{"formula": "bilayer of α-In2Se3 (fourfold side down) on α-In2Se3 (fourfold side up) in AcBbA AbBcA stacking", "case": "ε_biaxial = -4%, registry given bottom first, anions in caps", "xc": "optB86b-vdW", "remark": "not checked against measurements; a layer's own planes slip at some shifts, so it may keep its form only by symmetry; sensitive to the choice of valence shells", "ΔE relative to AcBbA BcCaB stacking [meV per unit cell]": 80.05, "spacing of the atomic planes bounding the van der Waals gap [Å]": 3.770}
{"formula": "reaction HCl* → Cl* + H* on Si-terminated CoSi2(111) precovered with 8.1 Cl per nm²", "case": "periodic surface cell of 1.12 square nanometres", "xc": "rev-vdW-DF2", "remark": "this method missed its lab check on clean surfaces' barriers; the barrier may be too high, as the path starts above the reactants' lowest state; the surface itself rearranges", "ETS relative to the gas-phase reactant [eV]": 1.63, "ETS(covered) − ETS(clean), both relative to the gas phase [eV]": 1.64}